1. CuInO2(11-20) [R-3m]/SnO2(110) [P42/mnm], fit 2: r2SCAN+rVV10 with HSE06 band edges valence band offset (CuInO2 relative to SnO2) 2.47 eV, conduction band offset (CuInO2 relative to SnO2) 1.30 eV
2. AlAs(110) [F-43m]/Ga2O3(100) [C2/m]: r2SCAN+rVV10 with HSE06 band edges valence band offset (AlAs relative to Ga2O3) 2.89 eV, conduction band offset (AlAs relative to Ga2O3) 0.701 eV
3. BeTe(110) [F-43m]/SnO2(100) [P42/mnm]: r2SCAN+rVV10 with HSE06 band edges valence band offset (BeTe relative to SnO2) 3.17 eV, conduction band offset (BeTe relative to SnO2) 2.70 eV
4. ZrMo2O8(20-1) [C2/c]/CdCl2(0001) [R-3m]: r2SCAN+rVV10 with HSE06 band edges valence band offset (ZrMo2O8 relative to CdCl2) -0.639 eV, conduction band offset (ZrMo2O8 relative to CdCl2) -1.17 eV
5. Se(10-10) [P3121]/MoSe2(0001) [P63/mmc]: r2SCAN+rVV10 with HSE06 band edges valence band offset (Se relative to MoSe2) -0.0191 eV, conduction band offset (Se relative to MoSe2) 0.155 eV
6. CuScS2(11-20) [P3m1]/LaCuOS(001) [P4/nmm]: r2SCAN+rVV10 with HSE06 band edges valence band offset (CuScS2 relative to LaCuOS) -0.0715 eV, conduction band offset (CuScS2 relative to LaCuOS) -1.08 eV
7. R-3m CdCN2(01-12) on P42/n Ag4SiO4(111): r2SCAN+rVV10 with HSE06 band edges valence band offset (CdCN2 relative to Ag4SiO4) 0.568 eV, conduction band offset (CdCN2 relative to Ag4SiO4) 2.37 eV
8. Nb2Se9(010) [P-1]/GdInO3(11-20) [P63cm]: r2SCAN+rVV10 with HSE06 band edges (remark: 4f levels left out) valence band offset (Nb2Se9 relative to GdInO3) 1.74 eV, conduction band offset (Nb2Se9 relative to GdInO3) -0.314 eV